Simulation summary

crystal, symmetry, system, theory, result
MoO3, -, sheet, PBEsol, unit cell dimension a 3.672 Å; lattice parameter b 3.853 Å; mean nearest-neighbour distance 1.760 Å; vertical height h between the lowest and highest atoms 6.276 Å; minimum distance from Mo to its nearest neighbors 1.672 Å; longest Mo bond length in the first coordination shell 2.116 Å
SiIn, "I-4m2, #119", external pressure of 2 GPa, PBEsol, unit cell dimension a 5.275 Å; lattice constant c 2.886 Å; ρ_calc 5.911 g cm⁻³; mean nearest-neighbour distance 2.734 Å; minimum distance from Si to its nearest neighbors 2.734 Å; longest Si bond length in the first coordination shell 2.886 Å
Y3InN4, "Cmmm, #65", -, PBEsol, unit cell dimension a 6.731 Å; lattice parameter b 9.690 Å; lattice constant c 3.411 Å; ρ_calc 6.531 g cm⁻³; mean nearest-neighbour distance 2.382 Å
Al3AsSb2, "P3m1, #156", -, PBEsol, unit cell dimension a 4.248 Å; lattice constant c 10.42 Å; ρ_calc 4.073 g cm⁻³; mean nearest-neighbour distance 2.564 Å; minimum distance from Sb to its nearest neighbors 2.631 Å; longest Sb bond length in the first coordination shell 2.666 Å
ordered Sn0.1Ge0.9, "R3m, #160", -, LDA, unit cell dimension a 4.042 Å; lattice constant c 49.55 Å; ρ_calc 5.488 g cm⁻³; mean nearest-neighbour distance 2.450 Å
CsCoCrF6, "C2/m, #12", -, PBE+U, unit cell dimension a 12.96 Å; lattice parameter b 7.424 Å; lattice constant c 7.453 Å; conventional-cell β 124.9 °
Pt2IrNiGe4, "Pm, #6", external pressure of 1.5 GPa, PBE, unit cell dimension a 5.575 Å; lattice parameter b 3.661 Å; lattice constant c 6.130 Å; ρ_calc 12.36 g cm⁻³; mean nearest-neighbour distance 2.448 Å; ⟨d⟩ from the Ir site to its 10 NNs 2.692 Å
Mo3CrN4, "P-3m1, #164", +0.8% [1-100] uniaxial strain, PBEsol, unit cell dimension a 2.814 Å; lattice constant c 10.98 Å; ρ_calc 8.777 g cm⁻³; mean nearest-neighbour distance 2.107 Å; minimum distance from N to its nearest neighbors 2.030 Å; longest N bond length in the first coordination shell 2.158 Å
Cs2Au2Br5Cl, Fmm2, -3% biaxial strain in the (001) plane, PBE, unit cell dimension a 10.79 Å; lattice parameter b 11.41 Å; lattice constant c 11.39 Å; ρ_calc 5.186 g cm⁻³; mean nearest-neighbour distance 2.750 Å; minimum distance from Cs to its nearest neighbors 3.941 Å
ScVSe2Te2, P-6m2, -, PBE+D3(BJ), unit cell dimension a 3.426 Å; lattice constant c 13.62 Å; ρ_calc 6.107 g cm⁻³; mean nearest-neighbour distance 2.708 Å; minimum distance from Sc to its nearest neighbors 2.899 Å; longest Sc bond length in the first coordination shell 2.899 Å
In3Al3N4P2, "P3m1, #156", external pressure of 9 GPa, r2SCAN, unit cell dimension a 3.437 Å; lattice constant c 17.55 Å; ρ_calc 5.026 g cm⁻³; mean nearest-neighbour distance 2.069 Å; minimum distance from P to its nearest neighbors 2.222 Å; longest P bond length in the first coordination shell 2.384 Å
TaMoC2, P4/mmm, -, PBE, unit cell dimension a 3.130 Å; lattice constant c 4.427 Å; ρ_calc 11.52 g cm⁻³; mean nearest-neighbour distance 2.213 Å
MoSSe, "P-6m2, #187", -2.4% [1-100] uniaxial strain, PBE+D3(BJ), unit cell dimension a 3.158 Å; lattice constant c 12.44 Å; ρ_calc 6.306 g cm⁻³; mean nearest-neighbour distance 2.446 Å; minimum distance from Se to its nearest neighbors 2.499 Å; longest Se bond length in the first coordination shell 2.516 Å
K3TaNb2O9, "Cm, #8", -, PBEsol, unit cell dimension a 5.649 Å; lattice parameter b 16.93 Å; lattice constant c 4.006 Å; ρ_calc 5.443 g cm⁻³; mean nearest-neighbour distance 2.090 Å; conventional-cell β 90.08 °
GeSe, -, sheet, PBE, unit cell dimension a 3.665 Å; mean nearest-neighbour distance 2.564 Å; vertical height h between the lowest and highest atoms 1.448 Å
Ga4TeSe2S, P3m1, -, PBE+D3(BJ), unit cell dimension a 3.812 Å; lattice constant c 15.84 Å; ρ_calc 4.968 g cm⁻³; mean nearest-neighbour distance 2.466 Å